First-principles data

first transition state in the aqueous cleavage of the Sn-O bond of Sn(OH)3-OGa(OH)2(H2O) (a cluster model of an oxide of In, Ga, Zn or Sn, such as IGZO or ITO) by H3PO4, 3 further explicit waters, etchant at 1 mol/L, a path on which the metal first binds the new group; at this point: Sn-O forms by ωB97M-V/SMD//B3LYP-D4 → Sn-O Wiberg bond order (bond to the leaving group) 0.47
third transition state in the aqueous cleavage of the Sn-O bond of SnF3-OSi(OH)3 (a cluster model of a silicate of Sn) by HF, 3 further explicit waters, etchant at 1 mol/L, a path on which the metal first binds the new group; at this point: Sn-O breaks by ωB97M-V/SMD//B3LYP-D4 → Sn-O Wiberg bond order (bond to the leaving group) 0.10, intrinsic atomic orbital charge on the central Sn 2.12 e, intrinsic atomic orbital charge on the leaving O -0.88 e